EtI adsorbed on β-Si3N4(0001) with 6.0 NH2 and 6.0 NH per nm², molecular adsorption, coverage 0.67 nm⁻² by r2SCAN+rVV10 → shortest nonbonded distance from adsorbate I to surface H 3.25 Å, largest change in I-C bond length on adsorption 0.010 Å, largest change in C-H bond length on adsorption 0.005 Å, largest change in C-C bond length on adsorption -0.001 Å
SiH2I2 adsorbed on α-cristobalite SiO2(101) with a mixed termination of 2.4 trimethylsiloxy and 2.4 OH nm⁻², molecular adsorption, coverage 0.61 nm⁻² by r2SCAN+rVV10 (remark: one of several forms of this termination) → shortest nonbonded distance from adsorbate I to surface H 2.98 Å, largest change in I-Si bond length on adsorption 0.009 Å, largest change in Si-H bond length on adsorption 0.002 Å